Calculated properties

## 4H-silicon carbide, $\mathrm{As_{C}}$, 4H polytype, hexagonal (h) C site, charge +1, no free-carrier scattering, averaged over directions
r2SCAN + T-matrix and Boltzmann transport results
remark: this method missed its lab check on dopants that give free carriers; the defect's scattering is probably a little low; rough, as it's largely extrapolated to long waves
κ$_{L}$ at room temperature with 1 × 10²¹ defects/cm³: 74.4 W m⁻¹ K⁻¹

## α-aluminum oxide (R-3c, #167), $\mathrm{Be_{Al}}$, charge -1, Be relaxed off the site, no free-carrier scattering, 1e20 defects/cm³, averaged over directions
PBEsol (partly with r2SCAN force constants) + T-matrix and Boltzmann transport results
remark: the same calculation in r2SCAN missed its lab check on dopants that give free carriers; the defect's scattering is probably a little low
lattice thermal conductivity κ$_{L}$ at room temperature including only the force-constant perturbation of the defect: 31.2 W m⁻¹ K⁻¹

## monoclinic gallium(III) oxide, $\mathrm{Zr_{Ga}}$, octahedral Ga site, charge +1, no free-carrier scattering, 1e20 defects/cm³, averaged over directions
HSE06 (partly with r2SCAN force constants) + T-matrix and Boltzmann transport results
remark: the same calculation in r2SCAN missed its lab check on dopants that give free carriers
lattice thermal conductivity κ$_{L}$ at room temperature in the mass-only approximation for defect scattering: 16.1 W m⁻¹ K⁻¹

## wurtzite AlN (P63mc), Sc on Al's site, neutral, 1e20 defects/cm³, averaged over directions
r2SCAN + T-matrix and Boltzmann transport results
remark: this method missed its lab check
lattice thermal conductivity κ$_{L}$ at room temperature in the mass-only approximation for defect scattering: 272 W m⁻¹ K⁻¹
lattice thermal conductivity κ$_{L}$ at room temperature including only the force-constant perturbation of the defect: 238 W m⁻¹ K⁻¹